DFT results

## substitutional O on the C sublattice with added H, close to the interface of SiO$_2$ on 4H-SiC(11-20), 2.5 Å from interface 1, 4H-SiC side
TASK results
remark: one site in one model; a metastable level in HSE06; the same calculation in HSE06 missed its lab check
thermodynamic charge-state transition energy (+1/0) measured from the valence band top of 4H-SiC: 2.90 eV
thermodynamic charge-state transition energy (0/-1) measured from the valence band top of 4H-SiC: 1.98 eV